Calculated properties

When IrGa2 in Fm-3m is calculated with PET-MAD-S 1.6 (machine-learned potential), the shear modulus (VRH average) is 24.52 GPa, the Hill-averaged Young's modulus is 69.51 GPa, the C11 is 173.9 GPa, the C12 is 123.5 GPa, the C44 is 24.08 GPa and the Hill-averaged Poisson ratio is 0.417.
When Al2CS in R-3m is calculated with PET-MAD-S 1.6 (machine-learned potential), the C44 is 81.17 GPa, the Hill-averaged Poisson ratio is 0.175, the speed of sound (longitudinal, polycrystalline) is 9.353 km s⁻¹, the aggregate shear-wave velocity V_S is 5.872 km s⁻¹ and the Debye temperature Θ_D from the average sound velocity is 842.3 K.
When CsPbI3 in Cmcm is calculated with HSE06@PBE, the calculated E_g (direct) is 3.045 eV.
We ran DFT (PBEsol) on Ba4Rh2AgAuN2 in P4/mmm (P4/mmm order with 0% unlike pairs) and found that its volume per atom is 24 Å³/atom.